Simulation summary

## α-quartz silica, P-C pair (P_Si–C_O), spin magnetic moments of 1 and 2 μB in charge states +2 and +1, respectively, metastable in charge state +1
HISS results
remark: one charge is never the lowest (negative U); it has rearranged away from the named sites; a lower electronic state was found; the pair isn't bound at some charges; such values missed their lab check
vertical emission energy if radiative (electron capture at charge +2): 1.55 eV
vertical photoionization energy (electron release from charge +1): 7.03 eV
vertical emission energy if radiative (hole capture at charge +1): 1.95 eV
vertical photoionization energy (hole release from charge +2): 7.42 eV

## zinc-blende GaAs (F-43m), Mo on Ga's site, net spin 2 μB at charge +1 and 1 μB at charge 0
HSE06 results
remark: the spin is unsure; such energies were too low in their lab check
vertical emission energy if radiative (electron capture at charge +1): 0.48 eV
vertical photoionization energy (electron release from charge 0): 0.63 eV
vertical emission energy if radiative (hole capture at charge 0): 0.72 eV
vertical photoionization energy (hole release from charge +1): 0.87 eV

## HZO (Pc, No. 7), substitutional Ta on the Hf site (Ta_Hf), μ_tot(q = -2) = 1 μB, μ_tot(q = -3) = 0 μB
r2SCAN results
remark: one charge is never the lowest (negative U); a lower electronic state was found; the host also self-traps holes; such energies were too low in their lab check
vertical emission energy if radiative (hole capture at charge -3): 3.23 eV

## C-type yttrium oxide, Y vacancy (V_Y), Y site surrounded by 6 O atoms averaging 2.28 Å away, m_tot(q = 0) = 1 μB, m_tot(q = -1) = 0 μB
HSE06 results
remark: one charge is never the lowest (negative U); the host also self-traps holes; such energies were too low in their lab check
vertical emission energy if radiative (hole capture at charge -1): 0.55 eV
vertical photoionization energy (hole release from charge 0): 3.66 eV

## rutile germanium dioxide, substitutional Au on the Ge site (Au_Ge), μ_tot(q = 0) = 1 μB, μ_tot(q = -1) = 2 μB
HISS results
remark: such values missed their lab check
vertical emission energy if radiative (electron capture at charge 0): 0.55 eV
vertical photoionization energy (electron release from charge -1): 3.14 eV
vertical emission energy if radiative (hole capture at charge -1): 1.89 eV
vertical photoionization energy (hole release from charge 0): 4.49 eV

## diamond cubic silicon, substitutional O (O_Si), μ_tot(q = 0) = 0 μB, μ_tot(q = -1) = 1 μB
HSE06 results
remark: it has rearranged away from the named sites; such energies were too low in their lab check
vertical emission energy if radiative (electron capture at charge 0): 0.08 eV
vertical photoionization energy (electron release from charge -1): 0.41 eV
vertical emission energy if radiative (hole capture at charge -1): 0.73 eV
vertical photoionization energy (hole release from charge 0): 1.06 eV

## InGaZnO4 (P2/m), F on O's site next to interstitial F, with its cations ordered, on the O site with 2 Ga + 2 Zn neighbours at a mean 1.99 Å, net spin 1 μB at charge +1 and 0 μB at charge 0
HISS results
remark: such values missed their lab check
vertical emission energy if radiative (electron capture at charge +1): 1.29 eV
vertical photoionization energy (hole release from charge +1): 2.76 eV

## zinc-blende gallium phosphide, substitutional Rh on the Ga site (Rh_Ga), spin magnetic moments of 2 and 3 μB in charge states 0 and -1, respectively, metastable in charge state 0
DD-r2SCAN results
remark: such values missed their lab check
vertical emission energy if radiative (electron capture at charge 0): 1.23 eV
vertical photoionization energy (electron release from charge -1): 1.57 eV
vertical emission energy if radiative (hole capture at charge -1): 0.78 eV
vertical photoionization energy (hole release from charge 0): 1.13 eV